crystal & space group & theory & enthalpy of formation [eV atom⁻¹] \\
\hline
YRuSi2 & P21/m & DFT-PBEsol & -0.89 \\